Computed values

Ba<sub>4</sub>N<sub>2</sub>HBr in #166, (11-20) surface plane, 4.0 Å thin film / HISS / ionization potential: 2.76 eV
Cs<sub>2</sub>Rb<sub>2</sub>OAt<sub>2</sub> in #139, (100) surface plane, 5.7 Å thin film / DFT (r2SCAN) / ionization potential: 3.08 eV
MgPbF<sub>6</sub> in #148, (11-20) surface plane, 8.0 Å thin film / DFT-PBEsol / ionization potential: 9.30 eV
La<sub>2</sub>WO<sub>6</sub> in #31, (100) surface plane, 11.0 Å thin film / BLYP / ionization potential: 6.79 eV
HfSeH<sub>2</sub> in #166, sheet, number of layers: 1 / HSE06+D3 / ionization potential: 5.98 eV
Cs<sub>2</sub>SnBrI<sub>3</sub> in #71, (100) surface plane, 5.8 Å thin film / rMS-RPBEl / ionization potential: 4.56 eV
Ag<sub>2</sub>TeS in #36, (100) surface plane, 6.7 Å thin film / hybrid DFT (HSE06) / ionization potential: 5.23 eV
BaSiF<sub>6</sub> (barium fluorosilicate) in #166, (11-20) surface plane, 7.2 Å thin film / DFT-PBEsol / ionization potential: 8.83 eV
Mo2S3Te in Pmc21, sheet, 1 layer / TASK (remark: doubtful) / ionization potential: 6.09 eV
CaMgSbI in #166, sheet, number of layers: 1 / r2SCAN+D3(BJ) / ionization potential: 5.44 eV
In<sub>2</sub>TeS in #160, sheet, 3 layers thick / DFT (LDA) (remark: doubtful) / ionization potential: 5.89 eV
Cd2HgSSe2 in P3m1, (11-20) surface, 6.4 Å film / TASK / ionization potential: 5.76 eV
BaMgS<sub>2</sub> in #59, (100) surface plane, 12.5 Å thin film / HISS / ionization potential: 5.66 eV
avogadrite (potassium fluoroborate) in #62, (100) surface plane, 8.6 Å thin film / DFT-PBEsol / ionization potential: 8.43 eV
La<sub>3</sub>AgO<sub>6</sub> in #10, (110) surface plane, 12.7 Å thin film / DFT-PBEsol / ionization potential: 5.46 eV
Ca<sub>4</sub>BiTe<sub>2</sub>I in #139, (100) surface plane, 9.5 Å thin film / DFT (LDA) / ionization potential: 4.28 eV
SrCaTe<sub>4</sub> in #125, (100) surface plane, 10.3 Å thin film / sX-LDA / ionization potential: 5.30 eV
RbCaCl<sub>3</sub> (rubidium calcium chloride) in #161, (11-20) surface plane, 7.5 Å thin film / DFT (r2SCAN) / ionization potential: 7.37 eV
Na<sub>3</sub>Bi (sodium bismuthide) in #165, (10-11) surface plane, 10.3 Å thin film / DFT-PBEsol / ionization potential: 3.31 eV
W<sub>2</sub>Mo<sub>3</sub>S<sub>5</sub>Se<sub>5</sub> in #8, sheet, number of layers: 1 / HSE06+D3(BJ) (remark: doubtful) / ionization potential: 5.97 eV
CaBiO<sub>2</sub>I in #63, (110) surface plane, 15.7 Å thin film / DFT (r2SCAN) / ionization potential: 5.56 eV
Cs<sub>2</sub>GeF<sub>2</sub>Cl<sub>4</sub> in #139, (100) surface plane, 10.5 Å thin film / DFT (LDA) / ionization potential: 6.74 eV
TlCuS in P4/nmm, sheet, 1 layer / HSEsol / ionization potential: 3.69 eV
CsKZn2As2 in P-3m1, (11-20) surface, 10.5 Å film / TASK / ionization potential: 3.41 eV